Computed values

Crystal & Symmetry & Case & Theory & Result \\
\hline
KAu$_2$Bi$_2$ intermetallic & I4/mmm & no spin & r²SCAN & ρ$_{calc}$ 9.55 g/cm³; cohesive energy E$_c$ 2.63 eV/atom; density of states at the Fermi level 0.355 per eV per atom \\
Sc$_4$C$_2$As & Cmcm & - & r²SCAN & ρ$_{calc}$ 4.10 g/cm³; energy relative to the most stable decomposition products -32 meV atom⁻¹; cohesive energy E$_c$ 5.83 eV/atom; density of states at the Fermi level 0.17 per eV per atom \\